1. Cl5 Cr1 F1 La1 [I4mm]: PBEsol+U (remark: doubtful: the cell and its end members may not have kept one structure) energy of mixing ΔE_mix (reference states: LaCrF6 and LaCrCl6, both in space group Fm-3m) -4.503 meV per atom